Computed values

r²SCAN predicts that CaLa₂Mg₃ in P4/mmm, tetragonal has a colour CIELAB (L*) of 82, a colour CIELAB (a*) of -1, a colour CIELAB (b*) of 3 and a colour CIELAB (C*) of 3.
r²SCAN gives Nb3Mn2Ru in P4/mmm a mean interband ε2 from 800 to 2500 nm of 31.
r²SCAN gives Sr₂MgZn₃Al₄ in P4̄m2, tetragonal an electrons per atom (filled shells, Zn 3d) of 9.9, a band centre from the Fermi level (filled shells, Zn 3d) of -7.37 eV, an electrons per atom (filled shells, Al 3p) of 3.1 and a band centre from the Fermi level (filled shells, Al 3p) of -2.15 eV.
r²SCAN predicts that SrCoIrSi₂ in I4̄m2, tetragonal has a nearest neighbours (Co–Si) of 2.33 Å, a nearest neighbours (Ir–Si) of 2.33 Å and a nearest neighbours (Sr–Si) of 3.21 Å.
r²SCAN gives La8CoAg2 in C2/m an elastic constant (C11) of 42.3 GPa, an elastic constant (C12) of 16.9 GPa, an elastic constant (C13) of 22.9 GPa, an elastic constant (C22) of 49.9 GPa, an elastic constant (C23) of 25.7 GPa and an elastic constant (C33) of 43.1 GPa.
r²SCAN gives NiRuSi₂ in P2₁, monoclinic an interband ε2 (0.5 eV) of 18, an interband ε2 (0.75 eV) of 20, an interband ε2 (1 eV) of 23, an interband ε2 (1.25 eV) of 19, an interband ε2 (1.5 eV) of 14 and an interband ε2 (2 eV) of 14.
r²SCAN gives YAg3Al in P21/m a unscreened plasma energy of free electrons of 4.05 eV, a least unscreened plasma energy over polarisations of 3.10 eV, a lowest plasmon of 11.29 eV, a plasmonic quality −ε1/ε2 at 633 nm of 0.75, a sunlight absorbed by an opaque piece of 34 % and a daylight through a 10 nm film of 32 %.
r²SCAN predicts that BaLaCu2O5 in P4/mmm has a net moment of 0.00 μB per atom.